First-principles data

3R-ZrCl2 [R3m]; PET-MAD (a learned potential that was trained on r²SCAN), at its own relaxed structure and not DFT's; E_form: -1.97 eV per atom; vs lab value: ZrCl2 (phase not stated): formation enthalpy -124 kcal/mol
scheelite-type barium tungstate; r²SCAN0 (remark: the highest polar mode's); zone-center TO phonon frequency: 836 cm⁻¹